Simulation summary

## Ca2Pd6B (Fm-3m)
r²SCAN results
reflectance (450 nm): 46 %
reflectance (550 nm): 52 %
reflectance (633 nm): 56 %
reflectance (650 nm): 57 %